Simulation summary

At the HSE06 hybrid DFT level, interstitial Mo in ferroelectric LiTaO3 (R3c) (remark: a lower state may be missing; a further charge may be stable; this method missed its lab check) shows a lowest stable defect charge state of 0.00 e.

At the HSE06 hybrid DFT level, a N interstitial (N_i) in CuAu-I Ga0.5Al0.5As (alloy with ordered site occupancies) (remark: a lower state may be missing; this method missed its lab check) shows a lowest stable defect charge state of -1 e.

At the r2SCAN+rVV10 with HSE06 band edges level, a Cr interstitial (Cr_i) in 2H-WS2 (P6_3/mmc, #194) (remark: a lower state may be missing; a further charge may be stable) shows a lowest stable defect charge state of 0.00 e.

According to HSE06 hybrid DFT, C on Y's site in cubic Y2O3 (Ia-3) (on the 24d site with 6 O neighbours at a mean 2.28 Å) (remark: the carriers may be the host's own; a charge may not be stable; this method missed its lab check) has a lowest stable defect charge state of -3 e.

According to DD-RSH-CAM, Ni on a lattice site (Ni_Ge) in Ge (remark: a further charge may be stable; a charge may not be stable; this method missed its lab check) has a lowest stable defect charge state of -2 e.

According to HSE06 hybrid DFT, Y on Sb's site in orthorhombic Sb2Se3 (Pnma) (on the 4c site with 6 Se neighbours at a mean 2.95 Å) (remark: a charge may not be stable; the carriers may be the host's own) has a lowest stable defect charge state of -2 e.

According to HSE06 hybrid DFT, Pb on C's site in 4H-SiC (P63mc) (on the 2b site with 4 Si neighbours at a mean 1.88 Å) has a lowest stable defect charge state of 0.00 e.

According to HSE06 hybrid DFT, Sn at the Te position (Sn_Te) in alpha-MoTe2 (remark: a charge may not be stable) has a lowest stable defect charge state of -2 e.

According to HSE06 hybrid DFT, a Ni interstitial (Ni_i) in cubic CaF2 (remark: a lower state may be missing; a further charge may be stable; this method missed its lab check) has a lowest stable defect charge state of -2 e.

According to HSE06 hybrid DFT, a Si interstitial (Si_i) in α-As2Te3 (C2/m, #12) (remark: a lower state may be missing; the guest may have taken a host atom's site; a further charge may be stable; this method missed its lab check) has a lowest stable defect charge state of 0.00 e.

At the HSE06 hybrid DFT level, a N interstitial (N_i) in ordered In0.75Al0.25As (P-43m, #215) (alloy with ordered site occupancies) (remark: a lower state may be missing; a charge may not be stable; this method missed its lab check) shows a lowest stable defect charge state of -1 e.

According to r2SCAN+rVV10 with HSE06 band edges, C at the Ga position (C_Ga) in GaSb (remark: this method missed its lab check) has a lowest stable defect charge state of -1 e.

According to r2SCAN with HSE06 band edges, Fe at the Si position (Fe_Si) in α-Si3N4 (P31c, #159) (substitutional on Wyckoff letter c (multiplicity 6), nitrogen coordination number 4, mean neighbour distance 1.74 Å) (remark: this method missed its lab check) has a lowest stable defect charge state of -2 e.

At the DD-RSH-CAM level, P at the O position (P_O) in alpha-Al2O3 (remark: this method missed its lab check) shows a lowest stable defect charge state of -1 e.

According to DD-RSH-CAM, Nb at the Zr position (Nb_Zr) in ordered PbZr0.5Ti0.5O3 (R3m, #160) (remark: the carriers may be the host's own; a charge may not be stable; this method missed its lab check) has a lowest stable defect charge state of -1 e.

At the HSE06 hybrid DFT level, a Fe interstitial (Fe_i) in B-Ta2O5 (C2/c, #15) (remark: a lower state may be missing; a further charge may be stable; this method missed its lab check) shows a lowest stable defect charge state of 0.00 e.

At the HSE06 hybrid DFT level, Sb at the Al position (Sb_Al) in α-AlF3 (remark: a charge may not be stable; a further charge may be stable) shows a lowest stable defect charge state of -3 e.

At the HSE06 hybrid DFT level, Ta at the Sb position (Ta_Sb) in rhombohedral Sb2Te3 (remark: a further charge may be stable; this method missed its lab check) shows a lowest stable defect charge state of 0.00 e.

According to DD-RSH-CAM, Be at the W position (Be_W) in 2H-WSe2 (remark: a charge may not be stable; a lower state may be missing; a further charge may be stable) has a lowest stable defect charge state of -2 e.

At the HSE06 hybrid DFT level, H at the S position (H_S) in rhombohedral MoS2 (lattice site of multiplicity 3 and Wyckoff letter a, bonded to 3 Mo, bond lengths averaging 2.40 Å) (remark: this method missed its lab check) shows a lowest stable defect charge state of -1 e.

At the r2SCAN+rVV10 with HSE06 band edges level, W at the As position (W_As) in As2Se3 (C2/m, #12) (at the 4i position with 6 Se nearest neighbours at 2.68 Å on average) (remark: a charge may not be stable; a further charge may be stable; this method missed its lab check) shows a lowest stable defect charge state of -4 e.

At the r2SCAN with HSE06 band edges level, Mo at the Al position (Mo_Al) in ordered Sc0.125Al0.875N (Cm, #8) (ordered-alloy cell, site 2a, N coordination number 4, mean interatomic distance to these N atoms 1.91 Å) (remark: a charge may not be stable) shows a lowest stable defect charge state of -2 e.

At the HSE06 hybrid DFT level, Fe on Ga's site in zinc-blende GaP (F-43m) (remark: a charge may not be stable; this method missed its lab check) shows a lowest stable defect charge state of -2 e.

According to HSE06 hybrid DFT, Ge at the Hf position (Ge_Hf) in ordered Hf0.5Zr0.5O2 (Cmmm, #65) (remark: a further charge may be stable) has a lowest stable defect charge state of -2 e.